DFT results

formula & case & theory & remark & result \\
\hline
V_O-2H complex in a-InGaZnO with In:Ga:Zn = 2:1:1 & mean over sites & DD-PBE0 + transition-state theory with r²SCAN prefactors & a learned potential made the glass; not checked against measurements; a larger cell would probably lower r2SCAN's barrier at some sites & log10 k, k in s⁻¹, for the lowest-barrier conversion of two H on metals into H$_2$, charge state 0, 100 °C -5.3; log10 k, k in s⁻¹, for the lowest-barrier conversion of two H on metals into H$_2$, charge state 0, 250 °C 0.1 \\
an interstitial O2 molecule in amorphous Ga2O3 & mean over sites beside voids & HSE06 (relaxed in HSE06) + transition-state theory with r²SCAN prefactors & a learned potential made the glass; not checked against measurements; only 4 of 8 sites gave a value; it may sooner change its charge at most sites; a lower hop is often missed; one hop doesn't show how mobile it is & log10 of the lowest-barrier hop rate per second for O$_2$ migration, charge 0, at 100 °C -25.7; log10 of the lowest-barrier hop rate per second for O$_2$ migration, charge 0, at 250 °C -14.9; log10 of the lowest-barrier hop rate per second for O$_2$ migration, charge 0, at 400 °C -8.9 \\